Computed values

## TaS₂ (tantalum sulfide), 2D sheet, untwisted bilayer, S over a subsurface S site of the other layer
PBE results
DOS near EF (about ±0.2 eV): 0.488 states/eV per atom